Task: estimate the DFT-r2SCAN result for CsP$_{2}$RbSn$_{2}$ (space group P2$_{1}$/m).
Answer: shear modulus 12 GPa and Young's modulus 30 GPa